Calculated properties

According to HISS, a Si dangling bond (backed by three Si, a model of the Pb1 centre) with Sb in place of the Si near the interface of SiO2 on Si(001) (0.7 Å into the Si from interface 2) (remark: one site in one model; shallow levels aren't counted) has a Fermi-level-independent charge state within the band gap of Si of 0.00 e.